formula; case; method; remark; intrinsic switching field from the maximum slope of the energy path, forward [MV/cm]; intrinsic coercive field from the maximum slope of the switching path, backward [MV/cm]
vacancy-compensated Ca-doped Pca2₁ Hf0.5Zr0.5O2, Ca on 3.12% of cation sites and vacancies on 1.56% of O sites; (001) film at -2% biaxial strain, one quasi-random Zr16Hf15CaO63 cell, uniform polarization reversal with oxygen crossing the cation planes, through Pbcm; LDA; "the same calculation in r2SCAN+rVV10 missed its lab check; real films switch at far lower fields"; 20.4; 21.2
Ti-doped polar orthorhombic HfO2 (Pca2₁) with Ti on 6.25% of cation sites; stress-free, one quasi-random Hf30Ti2O64 cell, uniform polarization reversal with oxygen crossing the cation planes, through Pbcm; r2SCAN+rVV10; "this method missed its lab check; real films switch at far lower fields"; 16.7; 16.7
Lu,Ta-codoped polar orthorhombic HfO2 (Pca2₁) with 12.5% Lu and 12.5% Ta on the cation sites; stress-free, one quasi-random Hf24Lu4Ta4O64 cell, uniform polarization reversal through the tetragonal structure; r2SCAN+rVV10; "this method missed its lab check; real films switch at far lower fields"; 15.5; 16.6
vacancy-compensated Sc-doped Pca2₁ ZrO2, Sc on 6.25% of cation sites and vacancies on 1.56% of O sites; (001) film at -3% biaxial strain, one quasi-random Zr30Sc2O63 cell, uniform polarization reversal with oxygen crossing the cation planes, through Pbcm; r2SCAN; "the same calculation in r2SCAN+rVV10 missed its lab check; real films switch at far lower fields"; 16.2; 16.9
HfO2 in the polar orthorhombic Pca2_1 phase; (111) film at +2% biaxial strain, uniform polarization reversal with the polar and spacer layers swapping roles; r2SCAN; "the same calculation in r2SCAN+rVV10 missed its lab check; real films switch at far lower fields"; 11.0; 11.0
vacancy-compensated Ca-doped Pca2₁ Hf0.5Zr0.5O2, Ca on 6.25% of cation sites and vacancies on 3.12% of O sites; stress-free, one quasi-random Hf15Zr15Ca2O62 cell, uniform polarization reversal with the polar and spacer layers swapping roles; r2SCAN; "the same calculation in r2SCAN+rVV10 missed its lab check; real films switch at far lower fields"; 8.0; 4.0
gadolinium- and titanium-doped Pca2_1 ZrO2 with the two dopants on 6.25% and 3.12% of the cation sites respectively and 1.56% of the O sites vacant for charge compensation; stress-free, one quasi-random Zr29Gd2TiO63 cell, uniform polarization reversal with the polar and spacer layers swapping roles; r2SCAN+rVV10; "this method missed its lab check; real films switch at far lower fields"; 6.8; 6.2
wurtzite Al0.67Sc0.33N doped with 8.33% Y on the cation sites; stress-free, one quasi-random Al28Sc16Y4N48 cell, uniform polarization reversal through the layered hexagonal structure; PBEsol; "the same calculation in r2SCAN+rVV10 missed its lab check; real films switch at far lower fields"; 8.9; 8.9
Mg and Zr co-doped wurtzite GaN (25% and 25% of cation sites, respectively); stress-free, one quasi-random Ga24Mg12Zr12N48 cell, uniform polarization reversal through the layered hexagonal structure; PBEsol; "the same calculation in r2SCAN+rVV10 missed its lab check; real films switch at far lower fields"; 10.5; 11.4
polar orthorhombic (Pca21) ZrO2 with Nb on 3.12% of the cation sites and N on 1.56% of the anion sites; stress-free, one quasi-random Zr31NbO63N cell, uniform polarization reversal with oxygen crossing the cation planes, through Pbcm; r2SCAN; "the same calculation in r2SCAN+rVV10 missed its lab check; real films switch at far lower fields"; 14.6; 14.2
gadolinium- and scandium-doped Pca2_1 ZrO2 with the two dopants on 3.12% and 3.12% of the cation sites respectively and 1.56% of the O sites vacant for charge compensation; stress-free, one quasi-random Zr30GdScO63 cell, uniform polarization reversal with oxygen crossing the cation planes, through Pbcm; LDA; "the same calculation in r2SCAN+rVV10 missed its lab check; real films switch at far lower fields"; 15.6; 14.9
wurtzite GaN doped with 25% B on the cation sites; stress-free, one quasi-random Ga36B12N48 cell, uniform polarization reversal through the layered hexagonal structure; r2SCAN; "the same calculation in r2SCAN+rVV10 missed its lab check; real films switch at far lower fields"; 28.5; 30.6